DFT results

crystal  case  method  remark  dissociation energy at 0 K [eV]
gas-phase dissociation TaF5(PMe3)⁺ (in loosely held pieces) → TaF5⁺ + PMe3  -  ωB97M-V//ωB97X-D3(BJ)  not checked against measurements  5.87
the gas-phase dissociation Ge(dmamp)⁻ (rearranged) → Ge + dmamp⁻  dmamp: 1-dimethylamino-2-methyl-2-propoxo  ωB97M-V//ωB97X-D3(BJ)  not checked against measurements; an atom's spin-orbit lowering may be too small  2.43
gas-phase dissociation SiI(NMe2)3⁺ → Si(NMe2)3⁺ + I  -  ωB97M-V//ωB97X-D3(BJ)  not checked against measurements  0.71
gas-phase dissociation TeMe(SH)⁺ → Te(SH) + CH3⁺  -  ωB97M-V//ωB97X-D3(BJ)  not checked against measurements  3.95
the gas-phase dissociation Pb(OH)3⁺ → Pb(OH)2⁺ + OH  -  ωB97M-V//ωB97X-D3(BJ)  not checked against measurements  1.69
gas-phase elimination of an atomic hydrogen anion from TiHCl2⁻ to leave TiCl2  -  ωB97M-V//ωB97X-D3(BJ)  not checked against measurements  3.55
the gas-phase dissociation GeF2(NH2)⁻ → GeF2⁻ + NH2  -  ωB97M-V//ωB97X-D3(BJ)  not checked against measurements  3.42
cleavage of free ZnF(NH2)⁺ into ZnF and NH2 with the charge remaining on ZnF  -  ωB97M-V//ωB97X-D3(BJ)  not checked against measurements  3.30
dissociation of gas-phase GeH3I⁺ into GeH3⁺ and I  -  ωB97M-V//ωB97X-D3(BJ)  not checked against measurements  1.42
the gas-phase dissociation PtBr2⁺ → PtBr⁺ + Br  -  ωB97M-V//ωB97X-D3(BJ)  not checked against measurements; a ground state's spin is unsure  1.99
dissociation of gaseous RuF3Cl⁺ into RuF2Cl and F⁺  -  ωB97M-V//ωB97X-D3(BJ)  not checked against measurements; a ground state's spin is unsure  9.58
the gas-phase dissociation 4-MeOC6H4NH2⁺ → C6H6N (SMILES Nc1cc[c]cc1) + OCH3⁺ (rearranged)  parent molecule: 4-methoxyaniline  ωB97M-V//ωB97X-D3(BJ)  not checked against measurements  4.53
gas-phase dissociation CF2CFCF2⁺ → CF2=C=CF2 + F⁺  parent molecule: pentafluoroallyl radical  ωB97M-V//ωB97X-D3(BJ)  not checked against measurements  12.42
dissociation of gas-phase SiHBr⁺ into SiBr⁺ and H  -  ωB97M-V//ωB97X-D3(BJ)  not checked against measurements  1.21
gas-phase dissociation of the loosely bound SiF3(SH)⁻ complex into SiF3⁻ and SH  -  ωB97M-V//ωB97X-D3(BJ)  not checked against measurements  1.67
Mo(CO)5 + H2O⁺ product channel in the gas-phase dissociation of Mo(CO)5(OH2)⁺  -  ωB97M-V//ωB97X-D3(BJ)  not checked against measurements; far from the other functionals  6.08
gas-phase reaction HfF3(OH)⁻ → HfF3 + OH⁻  -  ωB97M-V//ωB97X-D3(BJ)  not checked against measurements  4.10
the gas-phase dissociation GaBr3(CO)⁺ → GaBr3 + CO⁺  -  ωB97M-V//ωB97X-D3(BJ)  not checked against measurements  4.48
gas-phase dissociation SiF3(OiPr)⁺ → SiF2(OiPr) + F⁺  -  ωB97M-V//ωB97X-D3(BJ)  not checked against measurements  14.09
the gas-phase dissociation Au(PF3)⁻ → Au + PF3⁻  -  ωB97M-V//ωB97X-D3(BJ)  not checked against measurements  2.88
the gas-phase dissociation NHSiMe3⁺ (rearranged) → SiMe3⁺ + NH  parent molecule: trimethylsilylaminyl radical  ωB97M-V//ωB97X-D3(BJ)  not checked against measurements  4.47
gas-phase dissociation i-C3F7⁺ → C3F6⁺ + F  parent molecule: heptafluoroisopropyl radical  ωB97M-V//ωB97X-D3(BJ)  not checked against measurements  3.21
gas-phase dissociation Bi(NMe2)⁺ → Bi⁺ + NMe2  -  ωB97M-V//ωB97X-D3(BJ)  not checked against measurements; an atom's spin-orbit lowering may be too small  1.89
gas-phase dissociation Ir(EtCp)(CO)2⁻ → Ir(CO)2⁻ + EtCp  -  ωB97M-V//ωB97X-D3(BJ)  not checked against measurements; far from the other functionals  2.47
gas-phase dissociation ZnMe(OSiH3)⁻ → ZnMe⁻ + SiH3O  -  ωB97M-V//ωB97X-D3(BJ)  not checked against measurements  3.93
gas-phase dissociation Ta(NtBu)Cl3⁻ → Ta(NtBu)Cl2 + Cl⁻  -  ωB97M-V//ωB97X-D3(BJ)  not checked against measurements  2.56
gas-phase dissociation Zn(CH2SiMe3)Cl⁺ → Zn(CH2SiMe3) + Cl⁺  -  ωB97M-V//ωB97X-D3(BJ)  not checked against measurements  8.53
gas-phase dissociation Bi(OtBu)⁺ → Bi⁺ + OtBu  -  ωB97M-V//ωB97X-D3(BJ)  not checked against measurements; an atom's spin-orbit lowering may be too small  2.22
BH2⁻ + NCO dissociation channel of gas-phase BH2(NCO)⁻  -  ωB97M-V//ωB97X-D3(BJ)  not checked against measurements; a ground state's spin is unsure  5.87
gas-phase dissociation SnMe3(NCO)⁺ → SnMe3 + NCO⁺  -  ωB97M-V//ωB97X-D3(BJ)  not checked against measurements  6.66
In(SH)2 + SH⁺ product channel in the gas-phase dissociation of In(SH)3⁺  -  ωB97M-V//ωB97X-D3(BJ)  not checked against measurements  4.24
gas-phase dissociation ZnEt2(NH3)⁺ → ZnEt(NH3)⁺ + C2H5  -  ωB97M-V//ωB97X-D3(BJ)  not checked against measurements  0.60